Computed values

According to r2SCAN+rVV10, elpasolite cesium sodium scandium chloride has a pressure derivative of the average refractive index (dn/dP) of 19.96 10⁻³ per GPa, a max. stress optical coefficient (SOC) of 5 per TPa, a maximum acousto-optic figure of merit M_2 for longitudinal waves of 9.03 10⁻¹⁵ s³/kg and a maximum n⁷p²/(ρv) for Brillouin scattering of 148.9 10⁻⁹ m² s/kg. At the r2SCAN+rVV10 level, LiCdPS4 [I-4] shows a pressure derivative of the average refractive index (dn/dP) of 21.25 10⁻³ per GPa, a max. stress optical coefficient (SOC) of 55.89 per TPa, a maximum acousto-optic figure of merit M_2 for longitudinal waves of 24.7 10⁻¹⁵ s³/kg and a maximum n⁷p²/(ρv) for Brillouin scattering of 710 10⁻⁹ m² s/kg. At the r²SCAN level, PrAlO3 [Pm-3m] shows a pressure derivative of the average refractive index (dn/dP) of -0.22 10⁻³ per GPa, a max. stress optical coefficient (SOC) of 1.75 per TPa, a maximum acousto-optic figure of merit M_2 for longitudinal waves of 0.15 10⁻¹⁵ s³/kg and a maximum n⁷p²/(ρv) for Brillouin scattering of 1.4 10⁻⁹ m² s/kg. According to r2SCAN+rVV10, BaBiO2Cl [Cmcm] has a pressure derivative of the average refractive index (dn/dP) of 15.24 10⁻³ per GPa, a max. stress optical coefficient (SOC) of 10.1 per TPa, a maximum acousto-optic figure of merit M_2 for longitudinal waves of 15.65 10⁻¹⁵ s³/kg and a maximum n⁷p²/(ρv) for Brillouin scattering of 264 10⁻⁹ m² s/kg. At the r2SCAN+rVV10 level, Rb2Ag2SeS [Amm2] shows a pressure derivative of the average refractive index (dn/dP) of 39.41 10⁻³ per GPa, a maximum acousto-optic figure of merit M_2 for longitudinal waves of 53.57 10⁻¹⁵ s³/kg and a maximum n⁷p²/(ρv) for Brillouin scattering of 694.6 10⁻⁹ m² s/kg. According to r²SCAN, ferroelectric rubidium dihydrogen orthophosphate has a pressure derivative of the average refractive index (dn/dP) of 14.32 10⁻³ per GPa, a max. stress optical coefficient (SOC) of 21.25 per TPa, a maximum acousto-optic figure of merit M_2 for longitudinal waves of 8.00 10⁻¹⁵ s³/kg and a maximum n⁷p²/(ρv) for Brillouin scattering of 152.7 10⁻⁹ m² s/kg. According to PBEsol, LiGeBr3 [R-3] has a pressure derivative of the average refractive index (dn/dP) of 61.13 10⁻³ per GPa, a max. stress optical coefficient (SOC) of 61.31 per TPa, a maximum acousto-optic figure of merit M_2 for longitudinal waves of 128 10⁻¹⁵ s³/kg and a maximum n⁷p²/(ρv) for Brillouin scattering of 2113.5 10⁻⁹ m² s/kg. At the r2SCAN+rVV10 level, Tl2Cu2SiS4 [Ibam] shows a pressure derivative of the average refractive index (dn/dP) of 20.29 10⁻³ per GPa, a max. stress optical coefficient (SOC) of 35.13 per TPa, a maximum acousto-optic figure of merit M_2 for longitudinal waves of 35.03 10⁻¹⁵ s³/kg and a maximum n⁷p²/(ρv) for Brillouin scattering of 1285 10⁻⁹ m² s/kg.